TiWAgCu2 (space group I4mm); LAK; enthalpy of formation: 0.33 eV/atom
Sc2Y2AlN5 (space group #107); DFT (PBE); enthalpy of formation: -1.53 eV/atom
Li2SbPO6 (space group #148); DFT (PBEsol); enthalpy of formation: -1.83 eV/atom
cubic In2Ge2O7; MACE-MPA-0 (machine-learned potential); enthalpy of formation: -1.77 eV/atom
SnGe2SiO8 (space group #47); DFT (PBEsol) (remark: doubtful: it includes the strain energy of another functional's geometry); enthalpy of formation: -1.91 eV/atom
BaCaTi2O6 (space group #6); DFT (PBEsol); enthalpy of formation: -3.21 eV/atom
CuAu-ordered InGaP2; DFT (PBEsol); enthalpy of formation: -0.28 eV/atom
SnSi3O8 (space group #156); revTPSS (remark: doubtful: it includes the strain energy of another functional's geometry); enthalpy of formation: -2.37 eV/atom
Ge5Se4Te (space group #12); DFT (PBEsol); enthalpy of formation: -0.21 eV/atom
KInS2 (space group #166); SevenNet-l3i5 (machine-learned potential); enthalpy of formation: -0.92 eV/atom
Zn3SSeTe (space group #44); DFT (PBE); enthalpy of formation: -0.62 eV/atom
TiPtS4 (space group #10); DFT (r2SCAN) (remark: doubtful: it includes the strain energy of another functional's geometry); enthalpy of formation: -0.88 eV/atom
Sn2MgO3 (space group #129); revTPSS (remark: doubtful: it includes the strain energy of another functional's geometry); enthalpy of formation: -1.69 eV/atom
rock-salt TiS; MACE-MPA-0 (machine-learned potential); enthalpy of formation: -1.21 eV/atom; vs experimental value: TiS (P63/mmc): formation enthalpy = -65 kcal/mol (298 K)
In2AlGaO6 (space group #146); DFT (PBE); enthalpy of formation: -1.92 eV/atom
Ti2Nb3N5 (space group #166); PET-OMAD-S (machine-learned potential); enthalpy of formation: -1.50 eV/atom